DFT results

Calculations on the reaction [CH3O]* + Mo(cht)(CO)3 → [CH3O]Mo(cht)(CO)2* + CO (Mo(cht)(CO)3 = tricarbonyl(cycloheptatriene)molybdenum) at a full inhibitor layer of trimethoxy(propyl)silane (bound by Si(nPr)(OMe)3 → SiC5H13O2* + CH3O*; 1.7 per nm²), less one molecule per cell, on bare TiN(100) (1.78 nm² cell, gas at 10 Pa) with transition-state theory on rev-vdW-DF2//r²SCAN+rVV10 (remark: not checked against measurements; a spectator ligand has slipped on or left its metal; an unconfirmed saddle; with estimated vibrations) yield a kB T² d ln k/dT for the reaction from the adsorbed state at 250 °C of 1.21 eV, a log10(k/s⁻¹) from the adsorbed state at 250 °C of 1.4, a log10 of the reverse rate constant in s⁻¹ at 250 °C of 10.8 and a base-10 logarithm of the reactive sticking coefficient, 250 °C of -8.5. With transition-state theory on rev-vdW-DF2//r²SCAN+rVV10, we obtain for the reaction O-H* + HfCl4 → O-HfCl3* + HCl at a full inhibitor layer of (dimethylamino)trimethylsilane (bound by SiMe3(NMe2) + H* → SiC3H9* + C2H7N; 3.4 per nm²), less one molecule per cell, on Si(100)-2×1 fully covered by H–Si–Si–OH dimers with the same orientation along the row (cell footprint 1.18 nm², gas pressure set to 10 Pa) (remark: not checked against measurements; from a constrained structure, not a true saddle; with estimated vibrations) a kB T² d ln k/dT for the reaction from the adsorbed state at 250 °C of 0.95 eV, a log10(k/s⁻¹) from the adsorbed state at 250 °C of 3.9 and a base-10 logarithm of the reactive sticking coefficient, 250 °C of -6.5. Calculations on the reaction O-H* + MoO2Cl2 → O-MoO2Cl* + HCl at a full inhibitor layer of (dimethylamino)dimethyl(3,3,3-trifluoropropyl)silane (bound by SiMe2(C2H4CF3)(NMe2) + H* → SiC5H10F3* + C2H7N; 2.1 per nm²) on amorphous SiO2 film surface with an areal OH density of 4.1/nm² (cell footprint 1.45 nm², gas pressure set to 10 Pa) with transition-state theory on optB88-vdW//r²SCAN+rVV10 (remark: not checked against measurements; an unconfirmed saddle; one patch of a glass that a learned potential made; the slab has a lower form; with estimated vibrations) yield a kB T² d ln k/dT for the reaction from the adsorbed state at 400 °C of 0.79 eV, a log10(k/s⁻¹) from the adsorbed state at 400 °C of 5.7, a log10 of the reverse rate constant in s⁻¹ at 400 °C of 11.5 and a base-10 logarithm of the reactive sticking coefficient, 400 °C of -6.9. Calculations on the reaction HfCp(NMe2)3 → C11H22HfN3* + H* (by C-H scission, on the surface's metal atoms; HfCp(NMe2)3 = (cyclopentadienyl)tris(dimethylamido)hafnium) on W(110)-(2×1)-O (0.5 ML, threefold hollow sites) (cell footprint 1.13 nm², gas pressure set to 10 Pa) with transition-state theory on r²SCAN+rVV10 (remark: this method missed its lab check on sticking probabilities; crowded by its periodic images) yield a kB T² d ln k/dT for the reaction from the adsorbed state at 250 °C of 0.79 eV, a log10 of the pre-exponential factor for the reaction from the adsorbed state in s⁻¹ at 250 °C of 12.2, a log10 of the reverse rate constant in s⁻¹ at 250 °C of 3.4 and a base-10 logarithm of the reactive sticking coefficient, 250 °C of -1.7.